DFT results

thorium nitride (ThN6) [P63/m] was studied in r2SCAN, where its magnetization M equals 0.0 μB per atom.
Cs2SiF6 [Fm-3m] was studied in HSE06, where its static dielectric constant ε0 equals 6.